First-principles data

Compound, Case, Method, Remark, Result
Ru–ring bond cleavage in Ru(cyclo[CH2CHCHCHCHCH])(CO)3* on Ru(10-15) to give adsorbed Ru(CO)3 and adsorbed cyclo[CH2CHCHCHCHCH], -, RPBE//rev-vdW-DF2, -, Ea from the adsorbed reactant 0.21 eV
elementary step CH2CH(CH2)O* + * → CH2CH(CH)O* + H* on Mo(321), -, r²SCAN+rVV10//rev-vdW-DF2, the same calculation in rev-vdW-DF2 missed its lab check, Ea from the adsorbed reactant 0.98 eV
the reaction C2H6* → 2 CH3* on Si-terminated hexagonal MoSi2(10-11), -, optB88-vdW//rev-vdW-DF2, "the same calculation in rev-vdW-DF2 missed its lab check; only an estimate, as no saddle converged", Ea from the adsorbed reactant 2.40 eV; energy of the activated complex relative to the reactant in the gas phase 2.09 eV
reaction RhCp(CO)* → Rh(CO)* + (Cp)* on Rh(211), -, RPBE//rev-vdW-DF2, the saddle has no imaginary mode on a rigid slab, Ea from the adsorbed reactant 0.49 eV
reaction Al(CH3CH(CH2)CH3)(dmap)* → Al(CH3CH(CH2)CH3)* + dmap* on Al-terminated θ-CuAl2(001), dmap: 1-dimethylamino-2-propoxide, RPBE//rev-vdW-DF2, DFT didn't follow the whole path, Ea from the adsorbed reactant 0.91 eV
the reaction CH3CH2CH* → CH3CH2C* + H* on Si-terminated C54-TiSi2(111), -, optB88-vdW//rev-vdW-DF2, the same calculation in rev-vdW-DF2 missed its lab check, Ea from the adsorbed reactant 0.62 eV
elementary step NH2NH* + * → NHNH* + H* on Ir(211), -, r²SCAN+rVV10//rev-vdW-DF2, the same calculation in rev-vdW-DF2 missed its lab check, Ea from the adsorbed reactant 0.80 eV